Computed values

[HSE06 hybrid DFT] Si monovacancy in the vicinity of the Si0.75Ge0.25(001)/SiO2 interface with Si0.75Ge0.25 biaxially strained to the Si lattice parameter, 3.5 Å from interface 1 on the Si0.75Ge0.25 side, at a site with 1 Ge and 3 Si nearest neighbours (remark: one site in one model; a nearby site is lower; a lower state of another sort isn't counted; includes a wider rearrangement of the stack; not converged with the cell's size; this method missed its lab check; includes rebonding): vertical trap level above EV of Si0.75Ge0.25, charge state -1 → -2 = 1.07 eV, E_rel (q: -1 → -2, after the vertical transition) = 0.32 eV, vertical trap level above EV of Si0.75Ge0.25, charge state -2 → -1 = 0.52 eV, E_rel (q: -2 → -1, after the vertical transition) = 0.23 eV, 1D configuration coordinate offset ΔQ, charge states -1/-2 = 18.4 amu^½ Å